Calculated properties

- otherwise H-covered Si(001) with a (2×1) reconstruction, reaction C2H5* → H* + C2H4(g) (β-hydride elimination; the group's β H atom goes to the Si atom that bore the alkyl) at the two atoms of one dimer (Si-C2H5 and Si-H), 2.36 nm² supercell: r2SCAN+rVV10 formed H-Si bond length in the final state (FS) 1.49 angstrom
- otherwise clean Si(001)-2×1, with one Ge atom in the nearest like top site that isn't bonded to the site, reaction GeH3* → GeH2* + H* (decomposition of an adsorbed fragment; the group's H moves to a surface Si atom that is three or more bonds from its site, and its Ge atom bonds to a surface Ge atom that is two bonds from its site) at the two atoms of one dimer (Si-GeH3 and Si-H), 2.36 nm² cell: r2SCAN+rVV10 (remark: a bare dimer is flat rather than buckled in some state) formed H-Si bond length in the final state (FS) 1.49 angstrom, Ge-Ge bond length of the newly formed bond in the product 2.52 angstrom